First-principles data

According to DD-PBE0 on HSE06 geometries, the Hf<sub>Ge</sub>–N<sub>O</sub> complex in alpha-quartz GeO<sub>2</sub> (charge +1, spin 1, about C1 symmetry, nucleus: Ge with 3 O at 1.73 Å and 1 N at 1.90 Å, 1.9 Å from the atom with the most spin) has an e²qQ/h of ⁷³Ge of -21.2 MHz and a ∫(ρ↑ − ρ↓) dV over the atom's Voronoi cell of -0.001 electrons.

At the HSE06 hybrid DFT level, the Ge<sub>Al</sub>–V<sub>N</sub> complex in wurtzite AlN (charge +1, spin 1/2, about Cs symmetry, nucleus: Ge with 3 N at 1.93 Å, part of the defect and with the most spin) shows an e²qQ/h of ⁷³Ge of 37.4 MHz, an EFG asymmetry (V<sub>xx</sub> − V<sub>yy</sub>)/V<sub>zz</sub> of 0.10, a ∫(ρ↑ − ρ↓) dV over the atom's Voronoi cell of 0.226 electrons, a l = 0 projected spin population in the atom's PAW sphere of 0.114 electrons, a PAW-sphere p spin population of the atom of 0.081 electrons and a d-orbital spin population in the atom's PAW sphere of -0.001 electrons.